Calculated properties

Compound & Space group & Case & Functional & Remark & Result \\
\hline
YInW2N6 & P21/c & - & r²SCAN & - & V/N 14.7 Å³/atom \\
NNiTi$_5$ & C2/m & - & r²SCAN & - & density 5.20 g/cc; E$_{hull}$ (compound itself excluded from the hull) 61 meV/atom; cohesive energy of the solid 5.39 eV per atom; DOS(E$_F$) 0.86 per eV per atom \\
As$_2$Ca$_3$Mg$_2$S$_2$ & R$\bar{3}$m & - & r²SCAN & - & formation energy -1.70 eV per atom \\
Al$_3$LaTe$_6$ & C2/c & - & r²SCAN+rVV10 & - & E$_{hull}$ (compound itself excluded from the hull) 3 meV/atom \\
BiOF (bismuth oxide fluoride) & Pbcm & (100) facet & r²SCAN & - & surface formation energy 0.22 J m⁻² \\
AlHf$_3$N$_5$ & C2/m & - & r²SCAN & - & density 9.40 g/cc; E$_{hull}$ (compound itself excluded from the hull) 18 meV/atom; cohesive energy of the solid 6.98 eV per atom \\
Mg$_2$S$_5$V$_3$ & P$\bar{3}$m1 & - & r²SCAN & - & formation energy -1.43 eV per atom \\
Zr5O3 & Cmc21 & - & r²SCAN & - & density 6.90 g/cc; E$_{hull}$ (compound itself excluded from the hull) 16 meV/atom; cohesive energy of the solid 6.82 eV per atom; DOS(E$_F$) 0.28 per eV per atom \\
Ni$_2$TiO$_4$ (nickel orthotitanate) & Fd$\bar{3}$m & - & r²SCAN+U & - & maximum local moment m$_{max}$ 1.69 μB; saturation magnetization 0.64 T; energy advantage of parallel spin alignment over the best alternative arrangement 0.7 meV per magnetic atom \\
NiMoN2 & P63/mmc & - & r²SCAN+DMFT at 600 K with a fixed double counting, paramagnetic & - & band gap of the paramagnetic state from DMFT 0.0 eV; mass enhancement m*/m from DFT+DMFT 1.26; Sommerfeld coefficient γ per formula unit from DMFT 4.5 mJ/(mol K²); largest unscreened (instantaneous) local moment along one axis within DMFT 1.68 μB; largest long-lived local moment along one axis in paramagnetic DMFT 0.15 μB \\
Mn24Pd5 & C2 & - & r²SCAN & - & net spin moment 0.00 μ_B/atom \\
Fe$_4$In$_2$NaO$_{12}$Sb & Pmma & - & r²SCAN+U & - & density 5.59 g/cc \\
Mg3Sc2N4 & P63/mmc & - & r²SCAN & - & calculated min. direct gap 2.06 eV \\
(10$\bar{1}$)-oriented ordered Ta$_{0.5}$Nb$_{0.5}$O$_2$ surface & Pc & - & r²SCAN & may be polar & surface formation energy 1.39 J m⁻² \\
Co$_2$Ni & Immm & - & r²SCAN & - & net spin moment 1.45 μ_B/atom \\
AlPO4 & P2 & (021) surface & r²SCAN & may be polar & surface formation energy 1.01 J m⁻² \\